DFT results

We ran PET-MAD-S 1.6 (machine-learned potential) on Ca3SiO (No. 74) (ε_[010] = -1.2%, uniaxial) and found that its strain-induced change in total energy is 1.228 meV per atom and its applied uniaxial stress (σ > 0 for tension) is -1.591 GPa.
When SiO2 (C2) (-1.6% biaxial strain in the (010) plane) is calculated with PBEsol, the strain-induced change in total energy is 1.978 meV per atom and the average in-plane stress (tensile positive) is -1.253 GPa.
We ran MACE-MPA-0 (machine-learned potential) on Mg2Hg2S3Se (No. 160) (biaxially strained by -2% in the (11-20) plane) and found that its strain-induced change in total energy is 4.818 meV per atom and its average in-plane stress (tensile positive) is -1.465 GPa.
When Cd2Hg2ZnS5 (No. 160) (biaxially strained by +1.5% in the (0001) plane) is calculated with r²SCAN, the strain-induced change in total energy is 3.246 meV per atom and the average in-plane stress (tensile positive) is 1.411 GPa.
When WMo2Cr (No. 216) (biaxially strained by -2.25% in the (001) plane) is calculated with BEEF-vdW, the strain-induced change in total energy is 26.66 meV per atom and the average in-plane stress (tensile positive) is -12.48 GPa.
We ran PET-MAD-S 1.6 (machine-learned potential) on Sc4As3S (No. 65) (biaxially strained by -2% in the (001) plane) and found that its strain-induced change in total energy is 9.001 meV per atom and its average in-plane stress (tensile positive) is -3.773 GPa.
We ran PBEsol on Ga2AsSb (No. 8) (ε_[100] = +3%, uniaxial) and found that its strain-induced change in total energy is 7.318 meV per atom and its applied uniaxial stress (σ > 0 for tension) is 3.053 GPa.
When Ba3Lu4O9 (No. 146) (shear strain of +2.25% between the [1-100] and [0001] directions) is calculated with PBEsol, the strain-induced change in total energy is 1.062 meV per atom and the shear stress is 0.946 GPa.
When Ga2NAs (No. 156) (biaxially strained by +1.5% in the (11-20) plane) is calculated with r²SCAN, the strain-induced change in total energy is 3.815 meV per atom and the average in-plane stress (tensile positive) is 2.624 GPa.
We ran PBEsol on Ta3Mn3Ir3Al2Tl (No. 44) (-2.25% equibiaxial strain in (001), other strain components zero) and found that its strain-induced change in total energy is 26.80 meV per atom and its average in-plane stress (tensile positive) is -13.91 GPa.
When Cd3Hg2Se5 (No. 160) (+1% equibiaxial strain in (10-10), other strain components zero) is calculated with r²SCAN, the strain-induced change in total energy is 2.047 meV per atom and the average in-plane stress (tensile positive) is 1.096 GPa.
When CdN6 (No. 5) (ε_[100] = -2.4%, uniaxial) is calculated with r2SCAN+SOC, the strain-induced change in total energy is 0.797 meV per atom and the applied uniaxial stress (σ > 0 for tension) is -0.720 GPa.
When AsTe2 (No. 12) (shear strain of +4.5% between the [001] and [010] directions) is calculated with r²SCAN, the strain-induced change in total energy is 1.838 meV per atom and the shear stress is 0.360 GPa.
We ran PET-OMat-S (machine-learned potential) on VMnAl2 (No. 216) (-3% uniaxial deformation along [110], cell otherwise fixed) and found that its strain-induced change in total energy is 9.241 meV per atom and its applied uniaxial stress (σ > 0 for tension) is -7.977 GPa.
When tetragonal LaVO4 (I41/amd) (+1% uniaxial strain along [001]) is calculated with PET-OMAD-S+D3(BJ) (machine-learned potential), the strain-induced change in total energy is 0.972 meV per atom and the applied uniaxial stress (σ > 0 for tension) is 2.029 GPa.
When barium metaniobate (BaNb2O6) (No. 12) (ε_[001] = -1.6%, uniaxial) is calculated with optB88-vdW, the strain-induced change in total energy is 1.785 meV per atom and the applied uniaxial stress (σ > 0 for tension) is -2.321 GPa.
When Pb2Sn2HgS5 (No. 8) (+1.5% equibiaxial strain in (010), other strain components zero) is calculated with r²SCAN, the strain-induced change in total energy is 3.601 meV per atom and the average in-plane stress (tensile positive) is 1.417 GPa.
When CdZn3Te4 (P-4m2) (-0.8% biaxial strain in the (001) plane) is calculated with r²SCAN, the strain-induced change in total energy is 0.737 meV per atom and the average in-plane stress (tensile positive) is -0.492 GPa.
When CaNiF6 (No. 148) (ε_[1-100] = +4.5%, uniaxial) is calculated with LDA, the strain-induced change in total energy is 1.702 meV per atom and the applied uniaxial stress (σ > 0 for tension) is 0.940 GPa.
We ran optPBE-vdW on tin dioxide (SnO2) (No. 61) (biaxially strained by +1.5% in the (001) plane) and found that its strain-induced change in total energy is 3.691 meV per atom and its average in-plane stress (tensile positive) is 2.245 GPa.
When Ag2HgGeTe4 (No. 82) (biaxially strained by -1.5% in the (001) plane) is calculated with r²SCAN, the strain-induced change in total energy is 1.786 meV per atom and the average in-plane stress (tensile positive) is -0.607 GPa.
We ran PBEsol on AlB2N2P (No. 119) (ε_[001] = +1.5%, uniaxial) and found that its strain-induced change in total energy is 2.106 meV per atom and its applied uniaxial stress (σ > 0 for tension) is 4.946 GPa.
We ran rVV10 on ZnN6 (No. 14) (biaxially strained by +2% in the (001) plane) and found that its strain-induced change in total energy is 1.476 meV per atom and its average in-plane stress (tensile positive) is 0.826 GPa.
We ran r²SCAN on In2GaAsSb2 (No. 156) (biaxially strained by +1.5% in the (0001) plane) and found that its strain-induced change in total energy is 4.538 meV per atom and its average in-plane stress (tensile positive) is 1.532 GPa.